Calculated properties

With r²SCAN, we obtain for a neutral Rh_Mg center in MgRh₂PtB (P4/mmm) (supercell of 30 atoms) a mean outward shift of the defect site's first shell of neighbours of -0.068 Å and a largest shift of a host atom of 0.208 Å.
Calculations on a neutral V_Mg center in Mg₃In (P6₃/mmc) (supercell of 24 atoms) with r²SCAN yield a mean outward shift of the defect site's first shell of neighbours of -0.048 Å and a largest shift of a host atom of 0.132 Å.
With r²SCAN, we obtain for a neutral V_In center in Ni₈In₂Bi (P4/mmm) (supercell of 44 atoms) a mean outward shift of the defect site's first shell of neighbours of -0.144 Å and a largest shift of a host atom of 0.207 Å.
With r²SCAN, we obtain for a neutral V_Rh center in RhCo₄Ga₅ (P4/mmm) (supercell of 40 atoms) a mean outward shift of the defect site's first shell of neighbours of -0.026 Å and a largest shift of a host atom of 0.054 Å.
With r²SCAN, we obtain for a neutral Ti_Mo center (next to 8 Mo) in TiTa₂Mo₅ (I4/mmm) (supercell of 32 atoms) a mean outward shift of the defect site's first shell of neighbours of 0.034 Å and a largest shift of a host atom of 0.034 Å.
With PBEsol, we obtain for a neutral V_As center (site 2 of 8) in ordered In₀.₇₅Al₀.₂₅As (Pm) (supercell of 32 atoms) a mean outward shift of the defect site's first shell of neighbours of -0.244 Å and a largest shift of a host atom of 0.739 Å.
With r²SCAN, we obtain for a neutral As vacancy (site 1 of 3) in GaAl5As4Sb2 (P2) (24-atom cell) a mean outward shift of the defect site's first shell of neighbours of -0.141 Å and a largest shift of a host atom of 0.505 Å.
With r²SCAN, we obtain for a neutral V_Mg center (next to 2 Al and 10 Mg) in Mg₁₄AlSn (P312) (supercell of 48 atoms) a mean outward shift of the defect site's first shell of neighbours of -0.036 Å and a largest shift of a host atom of 0.120 Å.
Calculations on a neutral Sn_Pt center in Pt₂Pd₈Sn (P1̄) (supercell of 33 atoms) with r²SCAN yield a mean outward shift of the defect site's first shell of neighbours of 0.009 Å and a largest shift of a host atom of 0.036 Å.
Calculations on a neutral V_In center (site 2 of 2) in TiPt₁₂In₃ (P4/mmm) (supercell of 32 atoms) with r²SCAN yield a mean outward shift of the defect site's first shell of neighbours of -0.061 Å and a largest shift of a host atom of 0.124 Å.
With r²SCAN, we obtain for a neutral V_Mo center (site 2 of 4) in TaWMo₄P₆ (P1) (supercell of 36 atoms) a mean outward shift of the defect site's first shell of neighbours of -0.021 Å and a largest shift of a host atom of 0.052 Å.
With PBEsol, we obtain for a neutral V_S center (site 7 of 7) in ordered PbSnS₁.₇₅Se₀.₂₅ (Pm) (supercell of 32 atoms) a mean outward shift of the defect site's first shell of neighbours of -0.078 Å and a largest shift of a host atom of 0.174 Å.